Calculations on HfRuTiSi2 (space group I-4m2) (on the lattice of HfRuNiSi2) with HSE06 yield a lowest optical phonon at the zone centre (negative if imaginary) of 131.6 cm⁻¹.
Calculations on Ruddlesden-Popper Ba₂SnO₄ (space group #139) with PBEsol yield a lowest optical phonon at the zone centre (negative if imaginary) of 86.31 cm⁻¹, a mean lattice thermal conductivity at 300 K of 4.336 W/(m K), a lattice thermal conductivity across the c axis at 300 K of 4.647 W/(m K), a lattice thermal conductivity along the c axis at 300 K of 3.714 W/(m K) and a mean lattice thermal conductivity at 300 K with a single isotope of each element of 4.354 W/(m K).
With r2SCAN, we obtain for trigonal BeCd₂Se₃ (space group #156) a lowest optical phonon at the zone centre (negative if imaginary) of 22.66 cm⁻¹, a mean electronic relative permittivity of 6.248 and a long-wavelength refractive index (mean over directions) of 2.500.
With r2SCAN, we obtain for Pb5S4Se (space group C2/m) (on the lattice of Ca5S4Se) a lowest optical phonon at the zone centre (negative if imaginary) of 51.43 cm⁻¹.
With PBEsol, we obtain for tetragonal La₂TiNbGe₂ (space group #115) (+2% (001) biaxial strain, out-of-plane dimension fixed) a lowest optical phonon at the zone centre (negative if imaginary) of 74.73 cm⁻¹.
Calculations on MgCd2S2Te (space group P3m1) (+1.5% biaxial strain in the (0001) plane) with r2SCAN yield a lowest optical phonon at the zone centre (negative if imaginary) of 33.88 cm⁻¹.
With PET-OMat-S (machine-learned potential), we obtain for orthorhombic Ca₂IrCuN₂ (space group #47) a lowest optical phonon at the zone centre (negative if imaginary) of 68.21 cm⁻¹.
Calculations on monoclinic K₄H₂ClBr (space group #10) (at 6 GPa) with HSE06 yield a lowest optical phonon at the zone centre (negative if imaginary) of 51.06 cm⁻¹.
Calculations on CdGeP₂ chalcopyrite with HSE06 yield a lowest optical phonon at the zone centre (negative if imaginary) of 66.84 cm⁻¹.
With LDA, we obtain for InBiO2 (space group P63/mmc) a lowest optical phonon at the zone centre (negative if imaginary) of 33.05 cm⁻¹.
Calculations on rhombohedral In₅Ga₂P₅As₂ (space group #160) with PET-OMat-S (machine-learned potential) yield a lowest optical phonon at the zone centre (negative if imaginary) of 29.76 cm⁻¹.
With HSE06, we obtain for Li2BaSrSb2 (space group P-3m1) a lowest optical phonon at the zone centre (negative if imaginary) of 71.06 cm⁻¹.
With PET-MAD-S 1.6 (machine-learned potential), we obtain for CsKCdS2 (space group P3m1) a lowest optical phonon at the zone centre (negative if imaginary) of -30.43 cm⁻¹.
With PBEsol, we obtain for tetragonal BaMgAg₂In (space group #119) a lowest optical phonon at the zone centre (negative if imaginary) of 71.14 cm⁻¹, a resistivity from phonons at 300 K (in the basal plane) of 16.12 μΩ cm, a resistivity from phonons at 300 K (along c) of 29.67 μΩ cm, an electron-phonon coupling constant λ of 0.360 and an electrons' mean free path at 300 K of 8.415 nm.
Calculations on orthorhombic AuAg₄ (space group #71) with HSE06 yield a lowest optical phonon at the zone centre (negative if imaginary) of 48.87 cm⁻¹.
With optPBE-vdW, we obtain for tetragonal Au₂GaAlSe₄ (space group #121) a lowest optical phonon at the zone centre (negative if imaginary) of -39.41 cm⁻¹.